Computed values

We ran PBEsol on NiCoPd$_3$Al in P$\bar{6}$m2 and found that its magnetic moment per atom is 0.41 μB/atom.
When PuRu in Pm$\bar{3}$m is calculated with r2SCAN (remark: doubtful), the magnetic moment per atom is 2.13 μB/atom.